Simulation summary

Within transition-state theory on rev-vdW-DF2//r2SCAN+rVV10 (no better than guessing on published processes), the initial uptake of tricarbonyl(trimethylenemethane)ruthenium with no inhibitor on bare CoSi2(111), ending in a Si-Co-Si trilayer versus amorphous SiO2 with 4.1 OH per nm² (precursor at 10 Pa) (remark: this method missed its lab check on sticking probabilities; first steps on ideal surfaces, not a film's selectivity; one patch of a glass that a learned potential made; the limits are for a further step that takes 1 s or no time; the reference surface relaxed to a lower form; the slab has a lower form; this approach missed its lab check on selectivity; uptake on CoSi2(111) may be too high) is found to have a lower limit of log10 of the uptake rate on CoSi₂(111) over that on SiO₂ at 250 °C of 7.9, a lower limit of log10 of the uptake rate on CoSi₂(111) over that on SiO₂ at 350 °C of 7.0, an upper bound of the log10 uptake-rate ratio of CoSi₂(111) to SiO₂ at 250 °C of 10.3 and an upper bound of the log10 uptake-rate ratio of CoSi₂(111) to SiO₂ at 350 °C of 11.0.